Calculated properties

compound	symmetry	case	theory	surface energy per unit area [J m-2]
Au4Pd(001) surface	C2/m	18.0 Å thin film	DFT-PBEsol	1.27